Calculated properties

PBE+D3(BJ) run on Hf2SSeTe2 (Cm), neutral Se vacancy, 36-atom cell finished: mean outward shift of the defect site's first shell of neighbours = 0.338 Å, largest shift of a host atom = 0.349 Å